First-principles data

MoNbPd4 in #47 | optB88-vdW | density of states within about 0.2 eV of the Fermi level 0.647 states/eV per atom